isolated Ti⁰–Sr⁰ atom pair, lowest state identified, spin-unrestricted SCF / scalar-relativistic LDA (remark: unlike r2SCAN's) / net number of unpaired spins (0.3 Å apart) 2
monoclinic HfO₂ [#14], pair made of a N-on-O substitution and a F-on-O substitution, charge -1, spin 1/2, on the O site with 4 Hf at a mean 2.20 Å and the O site with 3 Hf at a mean 2.08 Å, about C1 symmetry, nucleus: O with 4 Hf at 2.12 to 2.29 Å, 2.13 Å from the atom with the most spin / PBEsol on HSE06 geometries / isotropic ¹⁷O hyperfine coupling a -0.82 MHz / axial ¹⁷O hyperfine coupling b (A∥ = a + 2b) -5.99 MHz / quadrupole coupling eQVzz/h of ¹⁷O 0.28 MHz / net spin on the atom (in its Voronoi cell) 0.077 electrons
low quartz (SiO₂), pair made of a P-on-Si substitution and a Mg-on-Si substitution, charge 0, spin 1/2, about C1 symmetry, nucleus: O with 1 Si at 1.65 Å and 1 Mg at 1.99 Å, with the most spin / PBEsol on HSE06 geometries (remark: HSE06, which gave the structure, may spread the hole too far) / isotropic ¹⁷O hyperfine coupling a -17.2 MHz / axial ¹⁷O hyperfine coupling b (A∥ = a + 2b) -76.5 MHz / quadrupole coupling eQVzz/h of ¹⁷O -7.48 MHz / net spin on the atom (in its Voronoi cell) 0.520 electrons
Hf(OiPr)4 adsorbed on Ru(0001), with a quarter layer of O in hcp hollows (2×2), molecular adsorption, coverage 0.57 nm⁻² / vdW-DF2 (remark: not checked against measurements; counts from the monomer, though the vapour can be largely dimers) / adsorption energy (negative if bound) -1.93 eV
perovskite cell of 8 SrTiO₃ units with 4 of its strontium atoms replaced by barium, one quasi-random cell, (001) film at -2% biaxial strain, space group P42mc / PBEsol (remark: not checked against measurements; for one orientation of the dopants) / strain energy relative to the stress-free cell 28.8 meV per formula unit / mean in-plane stress (positive if tensile) -4.7 GPa
C substituting for Si at the (113) twin boundary in C54 TiSi₂, 1.4 solute atoms per nm², axes named a < b < c / r2SCAN / shortest C-Si distance 1.95 Å / shortest C-Ti distance 2.39 Å / Bader charge of the C solute -2.53 e / expansion normal to the boundary, relative to the clean one -0.15 Å
SiN adsorbed on Al-terminated γ-TiAl(110) / rev-vdW-DF2 / net Bader charge on the adsorbate -2.65 e / work function change on adsorption (one adsorbate per 1.37 nm²) 0.09 eV / highest harmonic wavenumber of the adsorbate 523 cm-1
AlN(0001) with 0.75 ML NH₂ and 0.25 ML NH₃ on the top-layer Al atoms, band of the wag of NH2 bonded to Al (mixed with the torsion of NH2 bonded to Al; motion of the slab's own bonds; the 3rd highest in wavenumber of 3 such; 6 modes per cell), supercell cross-section 1.0 nm² / r²SCAN+rVV10 (remark: the slab has an unscreened polarization field) / harmonic wavenumber (intensity-weighted mean) 575 cm-1 / harmonic wavenumber with D in place of H 435 cm-1
NH₃ on p(2×1)-O/Mo(110), 0.5 ML O in threefold hollows, molecular adsorption, coverage 0.89 nm⁻² / RPBE (remark: not checked against measurements) / adsorption energy (negative if bound) -0.57 eV
hydroxylated α-Al₂O₃(0001) surface (15.3 bridging OH nm⁻²), reaction O-SiMe2(NMe2)* + H2O → O-SiMe2(OH)* + HNMe2 (co-reactant's ligand exchange; following O-H* + SiMe2(NMe2)2 → O-SiMe2(NMe2)* + HNMe2; the grafted Si is bonded to one O of the surface), periodic surface cell, 1.37 nm² / r²SCAN+rVV10 / length of the new Si-O bond in the product 1.66 Å / length of the new H-O bond in the product 0.97 Å
diamond-cubic Ge [Fd-3m], C on Ge's site next to interstitial H, net spin 1 μB at charge 0 and 0 μB at charge -1, in a metastable form at charge -1 / HSE06 (remark: such barriers missed their lab check, and real ones can be far lower) / classical capture barrier from the configuration-coordinate curves (electron capture at charge 0) 0.00 eV / Marcus capture barrier (electron capture at charge 0) 0.00 eV / Marcus capture barrier (hole capture at charge -1) 0.12 eV
(111)-oriented polar orthorhombic Hf₀.₅Zr₀.₅O₂ (space group Pca2_1) between short-circuited (0001)-oriented ruthenium electrodes, 6 cation planes thick, ordered alloy, hcp Ru strained to fit the film, abrupt single-domain model, polarization counted from cubic fluorite, with Nb in place of all the outermost cations and 1/2 O added for each outermost cation at its top interface, polarized away from the top interface / RPBE on r²SCAN+rVV10 geometries (remark: the same calculation in HSE06 missed its lab check) / electron barrier (interface that the polarization points away from) 1.28 eV / electron barrier (interface that the polarization points toward) 1.83 eV / hole barrier (interface that the polarization points away from) 2.83 eV / hole barrier (interface that the polarization points toward) 2.29 eV